Simulation summary

## Tl2Ac2ZrSe6 [C2/m]
r2SCAN+rVV10 results
computed lowest direct bandgap: 1.87 eV
computed band-gap energy (incl. SOC): 1.48 eV

## orthorhombic In11 Nd5 Ni6 [Cmmm]
r²SCAN results
remark: metallic, and in good metals electrons carry most of the heat
Pugh's ductility index (B/G): 1.92
longitudinal wave velocity: 4.16 km s⁻¹
shear-wave speed cs: 2.31 km s⁻¹
Debye sound velocity vD: 2.57 km s⁻¹
Debye temperature: 276 K
κL,min: 0.64 W m-1 K-1